Calculations on the gas-phase dissociative ionization e⁻ + Se(SiMe3)Cl → SeCl + SiMe3⁺ + 2 e⁻ with ωB97M-V//ωB97X-D3(BJ) (remark: not checked against measurements) yield a thermochemical threshold at 0 K of 9.46 eV.
With r2SCAN-D4//ωB97X-D3(BJ), we obtain for the gas-phase DEA reaction NbOBr + e⁻ → NbO⁻ + Br (remark: not checked against measurements) a thermochemical threshold at 0 K of 3.05 eV.
Calculations on the gas-phase reaction e + Zr(SH)3 → SH⁺ + Zr(SH)2 + 2e with r2SCAN-D4//ωB97X-D3(BJ) (remark: not checked against measurements; a ground state's spin is unsure) yield a thermochemical threshold at 0 K of 14.32 eV.
With B2GP-PLYP-D3(BJ)//ωB97X-D3(BJ), we obtain for the gas-phase dissociative electron attachment e⁻ + BCl2(OMe) → BCl2 + OCH3⁻ (remark: not checked against measurements) a thermochemical threshold at 0 K of 4.30 eV.
Calculations on dissociative ionization of gaseous Sn(SH) to Sn + SH⁺ + 2 e⁻ by electron impact with r2SCAN-D4//ωB97X-D3(BJ) (remark: not checked against measurements; an atom's spin-orbit lowering may be too small) yield a thermochemical threshold at 0 K of 13.42 eV.
With ωB97M-V//ωB97X-D3(BJ), we obtain for the gas-phase dissociative ionization e⁻ + SiMe2(OMe) → SiMe2⁺ + OCH3 + 2 e⁻ (remark: not checked against measurements) a thermochemical threshold at 0 K of 11.33 eV.
Calculations on the gas-phase dissociative electron attachment e⁻ + GaMe(tBu) → Ga(tBu) + CH3⁻ with ωB97M-V//ωB97X-D3(BJ) (remark: not checked against measurements) yield a thermochemical threshold at 0 K of 1.39 eV.
With r2SCAN-D4//ωB97X-D3(BJ), we obtain for the gas-phase dissociative ionization e⁻ + ScCl2(OEt) → ScCl2 + OEt⁺ (rearranged) + 2 e⁻ (remark: not checked against measurements) a thermochemical threshold at 0 K of 11.41 eV.
With ωB97M-V//ωB97X-D3(BJ), we obtain for the gas-phase dissociative ionization e⁻ + ZnMeCl → ZnCl + CH3⁺ + 2 e⁻ (remark: not checked against measurements) a thermochemical threshold at 0 K of 12.96 eV.
Calculations on the gas-phase dissociative electron attachment e⁻ + SeCl(SMe) → Se(SMe)⁻ + Cl with ωB97M-V//ωB97X-D3(BJ) (remark: not checked against measurements) yield a thermochemical threshold at 0 K of 0.57 eV.
Calculations on the dissociation of an isolated HfF2(NH3) molecule into HfF(NH3) and F⁻ upon capture of a free electron with r2SCAN-D4//ωB97X-D3(BJ) (remark: not checked against measurements; the spin-orbit correction may lower a closed shell slightly too much) yield a thermochemical threshold at 0 K of 3.56 eV.
Calculations on the gas-phase dissociative ionization e⁻ + nPr → C2H4 + CH3⁺ + 2 e⁻ (parent molecule: propyl radical) with ωB97M-V//ωB97X-D3(BJ) (remark: not checked against measurements) yield a thermochemical threshold at 0 K of 10.75 eV.
Calculations on the gas-phase dissociative electron attachment e⁻ + LaCp → La⁻ + Cp with B2GP-PLYP-D3(BJ)//ωB97X-D3(BJ) (remark: not checked against measurements; a ground state's spin is unsure; an atom's spin-orbit lowering may be too small) yield a thermochemical threshold at 0 K of 4.00 eV.
Calculations on the gas-phase dissociative electron attachment e⁻ + GaEtCl → GaCl⁻ + C2H5 with r2SCAN-D4//ωB97X-D3(BJ) (remark: not checked against measurements) yield a thermochemical threshold at 0 K of 0.36 eV.
With r2SCAN-D4//ωB97X-D3(BJ), we obtain for the gas-phase ion-pair dissociation e⁻ + GeF2Cl → GeF2⁺ + Cl⁻ + e⁻ (remark: not checked against measurements) a thermochemical threshold at 0 K of 9.66 eV.
Calculations on the gas-phase dissociative electron attachment e⁻ + Mo(C4H6)(CO)4 → Mo(C4H6)(CO)3⁻ + CO (ligand: butadiene) with PBE0-D3(BJ)//ωB97X-D3(BJ) (remark: not checked against measurements) yield a thermochemical threshold at 0 K of -0.29 eV.
With ωB97M-V//ωB97X-D3(BJ), we obtain for the gas-phase ion-pair formation e⁻ + InMe2(CF3) → InMe(CF3)⁺ + CH3⁻ + e⁻ (remark: not checked against measurements) a thermochemical threshold at 0 K of 9.48 eV.
With PBE0-D3(BJ)//ωB97X-D3(BJ), we obtain for the gas-phase dissociative ionization e⁻ + MgCl(OEt) → Mg(OEt) + Cl⁺ + 2 e⁻ (remark: not checked against measurements) a thermochemical threshold at 0 K of 17.63 eV.
With r2SCAN-D4//ωB97X-D3(BJ), we obtain for the dissociation of an isolated RuHCl molecule into RuH and Cl⁻ upon capture of a free electron (remark: not checked against measurements; a ground state's spin is unsure) a thermochemical threshold at 0 K of 0.06 eV.
With r2SCAN-D4//ωB97X-D3(BJ), we obtain for the gas-phase DEA reaction NiF(OH) + e⁻ → Ni(OH)⁻ + F (remark: not checked against measurements; a ground state's spin is unsure) a thermochemical threshold at 0 K of 4.14 eV.
Calculations on the gas-phase reaction e + C2F3Cl → CF2⁺ + CFCl + 2e (parent molecule: chlorotrifluoroethylene) with B2GP-PLYP-D3(BJ)//ωB97X-D3(BJ) (remark: this method's mean absolute error is over its lab check's limit) yield a thermochemical threshold at 0 K of 14.86 eV.
Calculations on the gas-phase dissociative ionization e⁻ + SiH3(NEtMe) → SiH2(NEtMe)⁺ + H + 2 e⁻ with B2GP-PLYP-D3(BJ)//ωB97X-D3(BJ) (remark: not checked against measurements) yield a thermochemical threshold at 0 K of 9.82 eV.
With ωB97M-V//ωB97X-D3(BJ), we obtain for the gas-phase dissociative electron attachment e⁻ + SnMeI2 → SnI2 + CH3⁻ (remark: not checked against measurements) a thermochemical threshold at 0 K of 1.09 eV.
Calculations on the gas-phase ion-pair formation e⁻ + Te(vinyl)Cl → TeCl⁻ + C2H3⁺ + e⁻ with CCSD(T)//ωB97X-D3(BJ) (remark: not checked against measurements) yield a thermochemical threshold at 0 K of 8.90 eV.
Calculations on the gas-phase ion-pair dissociation e⁻ + SeO(OH)2 → Se(OH)2⁺ + O⁻ + e⁻ with B2GP-PLYP-D3(BJ)//ωB97X-D3(BJ) (remark: not checked against measurements) yield a thermochemical threshold at 0 K of 11.42 eV.
With ωB97M-V//ωB97X-D3(BJ), we obtain for the Cu(OH2)⁺ + Cl + 2e⁻ channel in electron ionization of gaseous CuCl(OH2) (remark: not checked against measurements) a thermochemical threshold at 0 K of 10.88 eV.
With ωB97M-V//ωB97X-D3(BJ), we obtain for the gas-phase dissociative ionization e⁻ + Hf(OtBu)3 → Hf(OtBu)2⁺ + OtBu + 2 e⁻ (remark: not checked against measurements) a thermochemical threshold at 0 K of 10.93 eV.
With CCSD(T)//ωB97X-D3(BJ), we obtain for the gas-phase dissociative ionization e⁻ + AlMe(tBu) → AlMe⁺ + tBu + 2 e⁻ (remark: not checked against measurements) a thermochemical threshold at 0 K of 9.18 eV.
With B2GP-PLYP-D3(BJ)//ωB97X-D3(BJ), we obtain for the gas-phase dissociative electron attachment e⁻ + GaCl2(NMe2) → GaCl2 + NMe2⁻ (remark: not checked against measurements) a thermochemical threshold at 0 K of 2.78 eV.
Calculations on the gas-phase dissociative electron attachment e⁻ + SH(NEtMe) → SH⁻ + NEtMe with CCSD(T)//ωB97X-D3(BJ) (remark: not checked against measurements) yield a thermochemical threshold at 0 K of 0.26 eV.
Calculations on the CO-loss channel giving rearranged [Mo(CO)(PH3)]⁻ in gas-phase DEA to Mo(CO)2(PH3) with B2GP-PLYP-D3(BJ)//ωB97X-D3(BJ) (remark: not checked against measurements) yield a thermochemical threshold at 0 K of 0.56 eV.
Calculations on the gas-phase EI fragmentation pathway PCl3 + e⁻ → PCl2 + Cl⁺ + 2e⁻ with ωB97M-V//ωB97X-D3(BJ) (remark: not checked against measurements) yield a thermochemical threshold at 0 K of 16.31 eV.